Compound, Symmetry, System, Theory, Result
rhombohedral Mn4 O8 Zn1(101̄1) surface, R3̄m, "top layer O, then O and ZnMn₂ and, on the other side, top layer 2 O, then 2 Mn", r²SCAN, γ_avg 0.99 J m-2; isotropic part of the mean tensile surface stress 2.1 N/m
monoclinic Ga1 I4 Tl1(010) surface, P2₁/c, "top layer I (out of GaI), then I, I, Ga (out of GaI), I, Tl, Tl, I, GaI, I, I, I, I, GaI and I", r²SCAN+rVV10, average surface stress (f_xx + f_yy)/2 (positive in tension) 0.0 N/m